Calculated properties

The etch step (*N)3SiF + HCl(g) → (*N)2SiClF + *NH (HCl breaking the Si-N back bond) on NH$_2$/NH-terminated β-Si$_3$N$_4$(10$\bar{1}$0) (4.5 NH$_2$/nm², 4.5 NH/nm²) (1.32 nm² surface cell) was studied in r2SCAN+rVV10, where its pre-reaction highest occupied energy level of the slab with respect to vacuum equals -5.01 eV, its vacuum-aligned LUMO level of the starting slab equals -0.74 eV and its dipole change Δμ per cell along the outward surface normal (adsorbed-product state minus starting surface) equals -0.03 e Å. Within r2SCAN+rVV10, the reaction B-O-H* + SiCl4 → B-O-SiCl3* + HCl (next cycle's ligand exchange; following O-H* + BCl3 → O-BCl2* + HCl and then O-BCl2* + H2O → O-BCl(OH)* + HCl and then O-BCl(OH)* + H2O → O-B(OH)2* + HCl; the grafted B is bonded to one O of the surface) on α-cristobalite SiO$_2$(101) with a single-silanol surface concentration of 4.9 × 10¹⁴ cm⁻² (1.63 nm² supercell) is found to have a vacuum-aligned highest occupied eigenvalue of the initial slab of -8.05 eV, an E$_{LUMO}$ − E$_{vac}$ of the slab before reaction of -1.42 eV, an E$_{HOMO}$ (slab, vs. vacuum, after reaction, any gas product removed) of -7.83 eV and a lowest unoccupied energy level of the product slab with respect to vacuum, without any gaseous by-product of -1.30 eV. The etch step F(g) → F (on the site's own Si), with the surface's Si-Si parted (the first reaction of F• near the Si-Si dimer bond of (*Si)2(*SiF)SiF; biaxially strained by -2%) on Si(100)-(2×1), with one F on each dimer atom (1.14 nm² cell) was studied in r2SCAN+rVV10 (remark: its k-points omit Γ, so the gap may be too wide), where its pre-reaction highest occupied energy level of the slab with respect to vacuum equals -6.60 eV and its vacuum-aligned LUMO level of the starting slab equals -5.20 eV.